DFT results

According to HSEsol, a (1 0 0)-oriented Co1 Ge2 Zr3 surface (space group Pnma) (5.3 Å film) (remark: doubtful: it includes the strain energy of another functional's geometry) has a surface energy σ of 2.02 J m-2.
At the PBEsol level, a (11-20)-oriented As1 C1 Nb1 Ti1 surface (space group P-6m2) (8.1 Å film) shows a surface energy σ of 2.50 J m-2.
According to r2SCAN+SOC, a (1 1 0)-oriented Mg4 Rh5 Zn1 surface (space group P4/mmm) (8.7 Å film) (remark: doubtful: it includes the strain energy of another functional's geometry) has a surface energy σ of 1.70 J m-2.
According to HISS, a (1 0 0)-oriented As1 In5 P2 Sb2 surface (space group Imm2) (8.7 Å film) (remark: doubtful: it includes the strain energy of another functional's geometry) has a surface energy σ of 0.55 J m-2.
According to r2SCAN, a (0 1 0)-oriented F6 In2 Ti1 surface (space group C2/m) (7.5 Å film) has a surface energy σ of 0.13 J m-2.
According to EAM (force field), the (010) surface of TiCoNi2Al2 (space group Cmmm) (6.2 Å film) has a surface energy σ of 1.19 J m-2.
According to PBEsol, a (3 1 1)-oriented Cu3Au-type Ni3In surface (5.6 Å film) has a surface energy σ of 1.95 J m-2.
According to r2SCAN, a (0 0 1)-oriented FeSi-type PdGa surface (7.3 Å film) has a surface energy σ of 1.17 J m-2.
According to PBEsol, a (11-20)-oriented C1 Sb1 Ti2 surface (space group R-3m) (9.6 Å film) has a surface energy σ of 1.89 J m-2.
At the PBEsol level, a (11-20)-oriented Au1 Ca1 Sb1 surface (space group P6_3mc) (9.3 Å film) shows a surface energy σ of 0.83 J m-2.
According to SevenNet-l3i5 (machine-learned potential), a (1 1 0)-oriented Cu1 Sc1 Sr1 Te3 surface (space group Cmcm) (12.1 Å film) has a surface energy σ of 0.37 J m-2.
According to r2SCAN+SOC, a (0 0 1)-oriented Hf1 Pd2 Pt1 surface (space group Cmcm) (6.9 Å film) (remark: doubtful: it includes the strain energy of another functional's geometry) has a surface energy σ of 1.76 J m-2.
At the PBEsol+D3 level, a (1 1 0)-oriented As2 B1 Rb3 surface (space group C2/c) (13.0 Å film) (remark: doubtful: it includes the strain energy of another functional's geometry) shows a surface energy σ of 0.35 J m-2.
According to MACE-MPA-0 (machine-learned potential), a (0 0 1)-oriented K2 Na2 O4 Th1 surface (space group C2/m) (14.2 Å film) has a surface energy σ of 0.21 J m-2.
According to r2SCAN, a (1 0 0)-oriented As4 Ga4 In1 Sb1 surface (space group Imm2) (8.3 Å film) has a surface energy σ of 0.62 J m-2.
According to r2SCAN, a (1 0 0)-oriented Cu1 Fe1 Pd2 surface (space group I4/mmm) (5.8 Å film) has a surface energy σ of 1.89 J m-2.
At the optB88-vdW level, a (1 0 0)-oriented Cu5 Pd1 surface (space group Cmmm) (3.7 Å film) (remark: doubtful: it includes the strain energy of another functional's geometry) shows a surface energy σ of 1.88 J m-2.
At the HSE06 level, the (111) surface of L12 ZrAl3 (space group Pm-3m) (7.1 Å film) (remark: doubtful: it includes the strain energy of another functional's geometry) shows a surface energy σ of 1.18 J m-2.
According to r2SCAN+rVV10, the (110) surface of W2Pt3Pd (space group Pmm2) (9.0 Å film) (remark: doubtful: it includes the strain energy of another functional's geometry) has a surface energy σ of 2.49 J m-2.
At the PET-OMat-S (machine-learned potential) level, a (1 1 0)-oriented Al5 Co1 Ni4 surface (space group C2/m) (7.6 Å film) shows a surface energy σ of 1.86 J m-2.
According to HSE06, a (1 0 0)-oriented Ag1 F1 Sr1 Te1 surface (space group P4/nmm) (8.6 Å film) has a surface energy σ of 0.49 J m-2.
At the EAM (force field) level, the (100) surface of AgCu2Al (space group Pmmn) (6.4 Å film) shows a surface energy σ of 1.23 J m-2.
At the PBEsol level, the (10-10) surface of W3Mo3Al2 (space group R32) (4.0 Å film) shows a surface energy σ of 2.99 J m-2.
At the PBEsol level, the (110) surface of Cs3IrH6 (space group Fm-3m) (12.7 Å film) shows a surface energy σ of 0.29 J m-2.